DFT results

At the rev-vdW-DF2 level, Al(C₂H₅)Cl₂* on Al-terminated Al₃Ta(110) shows a minimum adsorbate–surface Al–Ta distance of 2.80 angstrom, a shortest Al_ads–Al_surf distance of 2.99 angstrom, a minimum adsorbate–surface Cl–Al distance of 2.35 angstrom, an Al-C bond length of the adsorbed species of 1.99 angstrom, a d(C–C) in the adsorbate of 1.53 angstrom and a r_max(Al–Cl), adsorbate-internal bonds of 2.40 angstrom.